DFT results

- KSnH (#40), -3% biaxial strain in the (001) plane, other dimensions held: N12-SX calculated smallest direct gap 0.890 eV